[PBEsol] (101) MgNiIn surface (space group Fddd, #70), spin-restricted: workfunction = 4.11 eV
[r²SCAN+rVV10] (221) ordered Mg₀.₂Hg₀.₄Cd₀.₄Se surface (space group C2, #5): surface energy γ = 0.43 J m⁻²
[r²SCAN+U] (001) Li₄Mn₃OF₁₁ surface (space group P1, #1) (remark: may be polar): surface energy γ = 0.44 J m⁻²
[DD-r²SCANH with spin-orbit coupling] HgCd₂S₃ (space group Cc, #9): calculated energy band gap = 1.75 eV
[r2SCAN] Ti₆BN₃ (space group P2₁/m, #11): average volume per atom = 11.4 Å3/atom
[r2SCAN] Fe13Ge2 (space group C2/m), (001) surface: workfunction = 4.22 eV
[HSEsol] Pb₇BeGa₁₆Te₁₆Se₁₆ (space group P1, #1): calculated energy band gap = 1.82 eV
[r2SCAN] (011̄2) Ba₃PdAs₂ surface (space group R3̄m, #166): ionization potential (IP) = 2.28 eV
[r2SCAN] (001) Sr₃Si₄ surface (space group Immm, #71): surface energy γ = 0.47 J m⁻²
[r²SCAN+rVV10] (100) BiInS surface (space group Pnma, #62): semilocal IP = 5.87 eV, electron affinity χ from a semilocal functional = 5.03 eV
[RPBE] (0001) Ca₂PdGe₃ surface (space group P6/mmm, #191), slab: large: RPBE ΔE_ads(*H) = -0.58 eV, RPBE ΔE_ads(*N) = -0.15 eV, DFT-RPBE ΔΔE_ads(H − N) = -0.427 eV
[vdW-DF-cx] monoclinic NbTe₂: density = 7.55 g/cc, decomposition energy (negative if stable) = -45 meV per atom, D(E_F) = 0.39 per eV per atom [measured: density 7.6 g/cm³]